MnCoPt6 [No. 12] by DFT-r2SCAN -> absolute value of the nuclear quadrupole coupling constant of cobalt 57.9 MHz, maximum cobalt nuclear quadrupole resonance (NQR) frequency 12.4 MHz
YSn [No. 63] by DFT-r2SCAN -> electronic DOS at the Fermi energy 0.53 per eV per atom
C16H22Cl6F2N2Sn [No. 2] by r2SCAN+rVV10 shifted to the HSE06 gap -> refractive index n (λ → ∞) 1.73, optical dielectric constant 2.98, real refractive index (589 nm) 1.76, Δn(λ → ∞) 0.165, birefringence at 589 nm 0.185, Abbe number 29
Ti3FeAl3Ge2 [No. 189] by DFT-r2SCAN -> largest sphere-integrated spin magnetic moment 1.07 μB
Sc2Pt2Si [C2/c] by DFT-r2SCAN -> ε1 at 633 nm -0.79, optical dielectric constant (imaginary part, 633 nm) 17
Fe2IrPd2Pt2 [No. 12] by DFT-r2SCAN (remark: metallic, and in good metals electrons carry most of the heat) -> bulk modulus divided by modulus of rigidity 2.71, longitudinal wave speed cL 4.67 km/s, shear wave velocity 2.32 km/s, mean acoustic wave velocity 2.60 km/s, Debye temperature (ΘD) 319 K, minimum lattice contribution to the thermal conductivity 0.88 W m⁻¹ K⁻¹
Mn3OF5 [No. 12] by r2SCAN+U -> second-order elastic constant C11 168 GPa, second-order elastic constant C12 48.0 GPa, second-order elastic constant C13 105 GPa, second-order elastic constant C22 177 GPa, second-order elastic constant C23 54.0 GPa, second-order elastic constant C33 175 GPa
Sr2CaF6 [No. 71] by DFT-r2SCAN -> second-order elastic constant C11 125 GPa, second-order elastic constant C12 49.3 GPa, second-order elastic constant C13 59.4 GPa, second-order elastic constant C22 141 GPa, second-order elastic constant C23 48.7 GPa, second-order elastic constant C33 127 GPa
LaZnAl [No. 62] by DFT-r2SCAN -> imaginary part of the interband dielectric function at 0.5 eV 44, imaginary part of the interband dielectric function at 0.75 eV 42, imaginary part of the interband dielectric function at 1 eV 40, imaginary part of the interband dielectric function at 1.25 eV 38, imaginary part of the interband dielectric function at 1.5 eV 30, imaginary part of the interband dielectric function at 2 eV 26
Cu8SeS5 [F-43m] by DFT-r2SCAN -> reflectance at 450 nm 24 %, reflectance at 550 nm 17 %, reflectance at 633 nm 6 %, reflectance at 650 nm 5 %
Ti2FeCoSb2 [No. 115] by DFT-r2SCAN -> log-log slope of magnetic moment versus volume 3.05, bulk modulus (K) 129 GPa
C2H7N3O3 [Pna21] by DFT-HSE06 -> calculated min. direct gap 4.36 eV, calculated band gap with SOC 3.96 eV
NiInBi [No. 216] by DFT-r2SCAN -> Fermi-level density of states g(EF) in the presence of SOC 0.42 per eV per atom
ScIr2Ga2 [No. 127] by DFT-r2SCAN -> CIE L* 74, CIE 1976 a* coordinate 3, CIELAB yellow-blue coordinate b* -1, CIELAB chroma C* 3
osmium(VII) oxide pentafluoride [No. 62] by r2SCAN+rVV10 -> average on-site plus induced spin moment μs per Os 1 μB
Ag2MnPdCl6 [No. 146] by r2SCAN+U -> saturation magnetization 0.16 T
Tl2YGaCl6 [No. 148] by r2SCAN+rVV10 -> hull distance 90 meV/atom, cohesive energy Ec 3.71 eV per atom, calculated density 4.35 g/cm³, heat of formation with spin-orbit effects included -1.675 eV per atom
C21H12OS2 [No. 13] by r2SCAN+rVV10 -> occupation n_3p per S atom 3.6, occupied S 3p band center relative to the valence band maximum -4.34 eV
zincblende beryllium monoxide by DFT-r2SCAN -> effective mass of electrons 0.48 m₀
Sr3Ga5 [Cmcm] by DFT-r2SCAN -> average volume per atom 25 Å^3/atom
Cs4ZnH6 [No. 8] by r2SCAN+rVV10 -> Zn–H nearest-neighbor distance 1.65 Å, Cs–H nearest-neighbor distance 2.83 Å
IrVO5 [No. 15] by DFT-r2SCAN -> V-site Vzz -2.99 ×10²¹ V/m², EFG asymmetry parameter η at the V site 0.73, absolute value of the nuclear quadrupole coupling constant of vanadium 3.76 MHz, maximum vanadium nuclear quadrupole resonance (NQR) frequency 0.760 MHz
KAlAs2O7 [P-1] by r2SCAN shifted to the HSE06 gap -> refractive index n (λ → ∞) 1.67, optical dielectric constant 2.79, real refractive index (589 nm) 1.69, Δn(λ → ∞) 0.033, birefringence at 589 nm 0.035, Abbe number 55
Pd(BF4)F [No. 85] by r2SCAN shifted to the HSE06 gap -> photon energy at which the direct absorption coefficient reaches 1 μm⁻¹ 3.36 eV, calculated E_onset − Eg 0.01 eV, photon energy at which the direct absorption coefficient reaches 10 μm⁻¹ 4.10 eV, direct-transition absorption coefficient α(589 nm) 0.00 per μm, limiting efficiency of a 0.5-micrometre-thick solar cell based on the direct absorption spectrum 1.3 %